Simulation summary

1. Cu2O(100) with 5.6 bridging OH per nm² (a model of copper's native oxide) versus amorphous SiO2 with 4.1 OH per nm², initial uptake of bis(cyclopentadienyl)dimethylhafnium with no inhibitor, precursor at 10 Pa: transition-state theory on r2SCAN+rVV10 (no better than guessing on published processes) (remark: this method missed its lab check on sticking probabilities; first steps on ideal surfaces, not a film's selectivity; one patch of a glass that a learned potential made; the slab has a lower form; this approach missed its lab check on selectivity) log10 of the uptake rate on oxidised Cu over that on SiO2 (150 °C) -0.1, log10 of the uptake rate on oxidised Cu over that on SiO2 (250 °C) -0.8, log10 of the uptake rate on oxidised Cu over that on SiO2 (350 °C) -1.3